{"compound": "precursor complex in the gas-phase ligand metathesis of HfI4 with SiH3N(CH3)2 yielding Hf(N(CH3)2)I3 and SiH3I", "system": "singlet state", "method": "r2SCAN-D4//ωB97X-D3(BJ)", "remark": "not checked against measurements", "enthalpy minus the summed enthalpies of the isolated reactants, all at 298 K [kJ/mol]": -40.4}
{"compound": "the product complex of the gas-phase protolysis Rh(C2H4)2Cp + N2H4 → Rh(NH2NH)(C2H4)2 + CpH", "system": "singlet", "method": "r2SCAN-D4//ωB97X-D3(BJ)", "remark": "not checked against measurements", "enthalpy minus the summed enthalpies of the isolated reactants, all at 298 K [kJ/mol]": 38.1}
{"compound": "reactant complex of the gas-phase reaction HfCpCl3 + SiCl(OSiH3)3 → HfCl4 + Si(OSiH3)3(cyclo[CHCHCHCHCH])", "system": "singlet; second reactant: a molecular model of a chloride; surface modeled: silica", "method": "ωB97M-V//ωB97X-D3(BJ)", "remark": "not checked against measurements", "enthalpy minus the summed enthalpies of the isolated reactants, all at 298 K [kJ/mol]": -29.9}
{"compound": "post-reactive complex in the gas-phase abstraction reaction of H atoms with MoO2Br2 to give MoO2Br and HBr", "system": "multiplicity: doublet", "method": "r2SCAN-D4//ωB97X-D3(BJ)", "remark": "not checked against measurements", "enthalpy minus the summed enthalpies of the isolated reactants, all at 298 K [kJ/mol]": -39.9}